compound	symmetry	system	functional	V/N [Å³ per atom]
In2BiSbS2	Cm	-	vdW-DF3-opt1	28.7
LaThN2I	P21/m	at 2 GPa	DFT-PBEsol	24.0
Ge3SSe5	P3m1	-	DFT (LDA)	21.2
calcium metavanadate	C2/m	-0.5% uniaxial strain along [001]	rev-vdW-DF2	13.9
PdIn2F6	Fm-3m	-	DFT (LDA)	15.3
ZrIrAgIn	F-43m	-	TM	17.9
MgY2O4	Imma	-	DFT (r2SCAN)	14.0
Cu2HgSnSTe3	Cm	at 3 GPa	DFT-PBEsol	25.8